Calculated properties

Q: What does r²SCAN give for a (001)-oriented surface of Ni3Cu4 (C2/m) (5.2 Å thick film)?
A: The E_surf is 2.10 J/m2.

Q: What does r²SCAN give for the Al(Si) defect (site 1 of 3) in Sr4GaSi3 (Pmm2) (1-in-12 replacement)?
A: The unit-cell edge length a is 4.163 Å, the b lattice parameter is 4.789 Å, the lattice constant c is 11.61 Å, the average distance from the impurity site to the 2 nearest atoms is 2.590 Å and the relative change in volume per atom is 1.235 %.

Q: What does MACE-MPA-0 (machine-learned potential) give for the neutral V(Cr) defect in Zn2Cr3GaSe8 (R-3m) (vs. pure elements, 28 atoms/cell) (remark: not the ground state)?
A: The defect formation enthalpy ΔH_f is 2.82 eV.

Measurements on undoped MgSe (zincblende, F-43m) find a band gap of 4.0 eV.
Q: What does HSE06 give for the Mo(Mg) defect in B3 MgSe (1-in-27 replacement) (remark: doubtful: a hybrid seldom loses a moment, so this one has probably kept a false state from its start)?
A: The calculated largest gap near E_F is 2.096 eV, the total magnetic moment per cell is 0.000 μ_B and the largest on-site spin moment is 0.000 μ_B.